Computed values

r2SCAN predicts that fcc-Rh(100) with post-deposition-annealed H, 7.8 atoms/nm² placed at random (configurational average (2 samples), supercell area A = 116 Å²) has a d_Rh-H (mean, added atom–substrate bonds) of 1.94 Å.